Simulation summary

We ran r²SCAN on As2 Bi1 Sc6 Te3 (space group C2/m, #12) and found that its As 4s electron count per atom (filled states) is 1.6, its occupied As 4s band center relative to the Fermi level is -11.58 eV, its As 4p electron count per atom (filled states) is 4.1, its occupied As 4p band center relative to the Fermi level is -3.52 eV, its Te 5s electron count per atom (filled states) is 1.7 and its occupied Te 5s band center relative to the Fermi level is -12.39 eV. When alpha-VO(SO4) is calculated with r²SCAN+U+rVV10, the magnitude of the S quadrupole coupling constant is 3.39 MHz and the highest-frequency S NQR line is 1.69 MHz. When Ag1 Bi1 O8 Se2 (space group I-4, #82) is calculated with r²SCAN, the slope of Eg versus pressure is 16.2 meV/GPa, the calculated hydrostatic deformation potential of the gap (dE_g/dlnV) is -1.59 eV, the calculated direct-gap volume deformation potential aV is -1.38 eV and the incompressibility K is 98.4 GPa. When GdY2As3 (space group P-3m1) is calculated with HSE06, the calculated band gap is 0.0 eV.